DFT results

Q: What does HSE12s give for In3AlNSb3 (Amm2, No. 38)?
A: The average volume per atom is 27.8 A^3/atom.

Task: estimate the DFT (PBEsol) result for MgCdSi2Sb4 (I-4, No. 82).
Answer: average volume per atom 29.8 A^3/atom

Q: What does r2SCAN meta-GGA give for Ba4SrTe5 (R-3m) (+1.2% uniaxial strain along [0001])?
A: The average volume per atom is 42.9 A^3/atom.

Task: estimate the SCAN result for ZrPtCu2 (P4/mmm).
Answer: average volume per atom 15.0 A^3/atom